## orthorhombic Ti2ZnO [#63], (001) surface plane, 10.3 Å thick film
DFT (r2SCAN) results
average distance from each atom to its closest neighbor: 2.169 Å
geometric slab thickness excluding atomic radii: 8.773 Å
separation of the closest pair of atoms: 1.986 Å

## trigonal WAlN2 [#156], (11-20) surface plane, 6.0 Å thick film
DFT (r2SCAN) results
average distance from each atom to its closest neighbor: 1.871 Å
geometric slab thickness excluding atomic radii: 4.736 Å
separation of the closest pair of atoms: 1.765 Å

## La6GeTe3S2 [C2/m], (010) surface, 6.4 Å film
DFT (r2SCAN) results
average distance from each atom to its closest neighbor: 3.025 Å
geometric slab thickness excluding atomic radii: 4.847 Å
separation of the closest pair of atoms: 2.934 Å

## Mg2Y3Sc, (101) film, about 14 Å thick ({301} on the underlying tetragonal axes), with Ca for the outermost Mg
DFT (PBEsol) results
average distance from each atom to its closest neighbor: 3.254 Å
thickness between the outermost atoms: 13.34 Å
nearest-neighbour distance from a substitution site to the rest of the slab: 3.560 Å

## tetragonal Ba2TbNbO6 [#87], (100) surface plane, 5.9 Å thick film
DFT (PBEsol) results
average distance from each atom to its closest neighbor: 2.069 Å
geometric slab thickness excluding atomic radii: 4.956 Å
separation of the closest pair of atoms: 1.827 Å

## Ni3GeTe2 [P63/mmc], sheet, 1 layer
r2SCAN+D3(BJ) results
average distance from each atom to its closest neighbor: 2.462 Å
thickness between the outermost atoms: 5.152 Å
a-axis length: 3.897 Å

## tetragonal BaPtIn3 [#107], (100) surface plane, 7.1 Å thick film
DFT (r2SCAN) results
average distance from each atom to its closest neighbor: 2.871 Å
geometric slab thickness excluding atomic radii: 5.317 Å
separation of the closest pair of atoms: 2.663 Å

## tetragonal Zr3Pd2Al [#123], (110) surface plane, 8.5 Å thick film
DFT (PBEsol) results
average distance from each atom to its closest neighbor: 2.799 Å
geometric slab thickness excluding atomic radii: 6.516 Å
separation of the closest pair of atoms: 2.743 Å

## tetragonal BaLa4 [#139], (101) surface plane, 7.3 Å thick film
DFT (r2SCAN) results
average distance from each atom to its closest neighbor: 3.550 Å
geometric slab thickness excluding atomic radii: 6.332 Å
separation of the closest pair of atoms: 3.448 Å

## orthorhombic ordered Mg0.4Cd0.6S0.6Se0.4 [#44], (100) surface plane, 4.2 Å thick film
hybrid DFT (HSE06) results
average distance from each atom to its closest neighbor: 2.439 Å
geometric slab thickness excluding atomic radii: 3.607 Å
separation of the closest pair of atoms: 2.358 Å

## CrPt3 [P63/mmc], (0001) surface, 4.5 Å film
DFT (r2SCAN) results
average distance from each atom to its closest neighbor: 2.713 Å
geometric slab thickness excluding atomic radii: 2.264 Å
separation of the closest pair of atoms: 2.706 Å

## V3W3Cr2, (010) film, ~8 Å thick ({110} of the parent tetragonal lattice), outermost V replaced by Mo
DFT (PBEsol) results
average distance from each atom to its closest neighbor: 2.536 Å
thickness between the outermost atoms: 6.472 Å
nearest-neighbour distance from a substitution site to the rest of the slab: 2.573 Å

## monoclinic CaAs2 [#11], (010) surface plane, 9.4 Å thick film
DFT (r2SCAN) results
average distance from each atom to its closest neighbor: 2.611 Å
geometric slab thickness excluding atomic radii: 7.781 Å
separation of the closest pair of atoms: 2.349 Å

## tetragonal Ba2Cd [#139], (110) surface plane, 17.8 Å thick film
DFT (r2SCAN) results
average distance from each atom to its closest neighbor: 3.543 Å
geometric slab thickness excluding atomic radii: 15.14 Å
separation of the closest pair of atoms: 3.501 Å

## monoclinic CaAuBiSe3 [#11], (010) surface plane, 8.1 Å thick film
DFT (PBEsol) results
average distance from each atom to its closest neighbor: 2.639 Å
geometric slab thickness excluding atomic radii: 7.488 Å
separation of the closest pair of atoms: 2.468 Å

## orthorhombic MnAu5Cu6 [#71], (001) surface plane, 17.8 Å thick film
DFT (r2SCAN) results
average distance from each atom to its closest neighbor: 2.652 Å
geometric slab thickness excluding atomic radii: 16.04 Å
separation of the closest pair of atoms: 2.606 Å

## CuInSn [F-43m], (110) surface, 17.8 Å film
DFT (r2SCAN) results
average distance from each atom to its closest neighbor: 2.706 Å
geometric slab thickness excluding atomic radii: 15.93 Å
separation of the closest pair of atoms: 2.613 Å

## orthorhombic La2AgCu [#31], (010) surface plane, 22.4 Å thick film
DFT (r2SCAN) results
average distance from each atom to its closest neighbor: 2.953 Å
geometric slab thickness excluding atomic radii: 21.70 Å
separation of the closest pair of atoms: 2.808 Å

## tetragonal Mg3La4Sc [#123], (110) surface plane, 13.7 Å thick film
DFT (r2SCAN) results
average distance from each atom to its closest neighbor: 3.335 Å
geometric slab thickness excluding atomic radii: 11.22 Å
separation of the closest pair of atoms: 3.109 Å

## tetragonal IrInO4 [#109], (110) surface plane, 7.0 Å thick film
DFT (r2SCAN) results
average distance from each atom to its closest neighbor: 1.946 Å
geometric slab thickness excluding atomic radii: 6.699 Å
separation of the closest pair of atoms: 1.863 Å

## HfVGa, (100) film, thickness ≈ 9 Å, indices referred to the ordered cell, In substituted for the outermost Ga
DFT (PBEsol) results
average distance from each atom to its closest neighbor: 2.596 Å
thickness between the outermost atoms: 8.429 Å
nearest-neighbour distance from a substitution site to the rest of the slab: 2.776 Å

## rhombohedral La2Rh [#166], (11-20) surface plane, 10.6 Å thick film
DFT (r2SCAN) results
average distance from each atom to its closest neighbor: 2.763 Å
geometric slab thickness excluding atomic radii: 8.265 Å
separation of the closest pair of atoms: 2.726 Å

## monoclinic HgGa2Se2 [#12], (010) surface plane, 5.6 Å thick film
DFT (PBEsol) results
average distance from each atom to its closest neighbor: 2.522 Å
geometric slab thickness excluding atomic radii: 4.136 Å
separation of the closest pair of atoms: 2.290 Å

## tetragonal praseodymium oxytelluride [#139], (100) surface plane, 4.0 Å thick film
DFT (PBEsol) results
average distance from each atom to its closest neighbor: 2.376 Å
geometric slab thickness excluding atomic radii: 3.697 Å
separation of the closest pair of atoms: 2.180 Å

## monoclinic ordered Ga0.75Al0.25As0.5Sb0.5 [#8], (010) surface plane, 10.5 Å thick film
DFT (r2SCAN) results
average distance from each atom to its closest neighbor: 2.496 Å
geometric slab thickness excluding atomic radii: 9.211 Å
separation of the closest pair of atoms: 2.420 Å

## Sc3Ir2Zn [P4/mmm], (110) surface, 6.7 Å film
DFT (r2SCAN) results
average distance from each atom to its closest neighbor: 2.711 Å
geometric slab thickness excluding atomic radii: 4.692 Å
separation of the closest pair of atoms: 2.603 Å

## hexagonal Zr3NbC2N2 [#187], (11-20) surface plane, 4.8 Å thick film
DFT (r2SCAN) results
average distance from each atom to its closest neighbor: 2.106 Å
geometric slab thickness excluding atomic radii: 3.107 Å
separation of the closest pair of atoms: 2.039 Å

## monoclinic La2AgP2O [#12], (110) surface plane, 8.0 Å thick film
hybrid DFT (HSE06) results
average distance from each atom to its closest neighbor: 2.359 Å
geometric slab thickness excluding atomic radii: 6.956 Å
separation of the closest pair of atoms: 2.177 Å

## rhombohedral rubidium hexafluorobismuthate [#148], (11-20) surface plane, 15.7 Å thick film
DFT (r2SCAN) results
average distance from each atom to its closest neighbor: 2.118 Å
geometric slab thickness excluding atomic radii: 14.68 Å
separation of the closest pair of atoms: 1.992 Å

## monoclinic Au6AgIn3 [#11], (010) surface plane, 4.6 Å thick film
DFT (PBEsol) results
average distance from each atom to its closest neighbor: 2.768 Å
geometric slab thickness excluding atomic radii: 2.820 Å
separation of the closest pair of atoms: 2.725 Å

## hexagonal Ta2Ni3Ge [#194], (10-10) surface plane, 8.4 Å thick film
DFT (r2SCAN) results
average distance from each atom to its closest neighbor: 2.459 Å
geometric slab thickness excluding atomic radii: 6.962 Å
separation of the closest pair of atoms: 2.283 Å

## Fe4PdNi5 [Pmmm], (110) surface, 8.2 Å film
DFT (PBEsol) results
average distance from each atom to its closest neighbor: 2.432 Å
geometric slab thickness excluding atomic radii: 6.404 Å
separation of the closest pair of atoms: 2.398 Å